| formula | symmetry | system | functional | remark | formation energy E_f [eV] |
|---|---|---|---|---|---|
| Sc5CuZn4 | P4/mmm | neutral Sc vacancy (site 3 of 3), 40-atom cell, from the pure elements | PET-OMAD-S (machine-learned potential) | - | 1.99 |
| CaIn2TiO6 | R3, #146 | neutral In-on-Ca antisite, 40-atom cell, from the pure elements | GGA-PBEsol | - | 4.28 |
| CuCoAs | P4/nmm, #129 | neutral Co-on-Cu antisite, 24-atom cell, from the pure elements | HSE | doubtful: it includes the strain energy of another functional's geometry | 0.06 |
| Fr2ZnTe2 | C2/c, #15 | neutral H in an interstitial position, 30-atom cell, from the pure elements | r²SCAN | - | 2.00 |
| Fe2Si3 | P-3m1, #164 | neutral vacant Si site (11-fold site), 30-atom cell, Si-rich | r²SCAN | doubtful: a missing or small moment may come from starting with too little spin, or none | 2.76 |
| Hg2Zn5Se2Te5 | P1 | neutral Hg vacancy (next to 1 Se and 3 Te), 28-atom cell, from the pure elements | DFT-LDA | doubtful: it includes the strain energy of another functional's geometry | 1.74 |
| Ta2WTiC4 | Cmmm, #65 | neutral vacant C site (next to 2 Ta, 2 Ti and 2 W), 32-atom cell, from the pure elements | r²SCAN | - | 0.12 |
| Sc3In2AlN6 | P2/m | neutral N vacancy (next to 2 In and 4 Sc), 24-atom cell, from the pure elements | BEEF-vdW | doubtful: it includes the strain energy of another functional's geometry | 2.23 |
| SrCaU2O8 | P2/m, #10 | neutral vacant U site (site 1 of 2), 24-atom cell, from the pure elements | r²SCAN | - | 19.80 |
| Mg2Pb3S3Se2 | Cm, #8 | neutral vacant Pb site (site 2 of 3), 30-atom cell, from the pure elements | optB86b-vdW | doubtful: it includes the strain energy of another functional's geometry | 2.23 |
| Sc5SiS5 | C2/m | neutral S-on-Si antisite, 44-atom cell, from the pure elements | PET-OMAD-S (machine-learned potential) | - | -2.87 |
| Sn5C3Ge2 | P3m1, #156 | neutral vacant Sn site (site 1 of 5), 30-atom cell, from the pure elements | r²SCAN | - | 3.84 |